Simulation summary

orthorhombic Hg3SSe2 (Cmc21) was studied in r2SCAN+rVV10, where its highest mode slope equals 9.0 cm-1/GPa, its highest mode Gruneisen parameter equals 1.88, its least Gruneisen parameter of modes from 50 cm-1 equals 1.1 and its bulk modulus equals 56 GPa.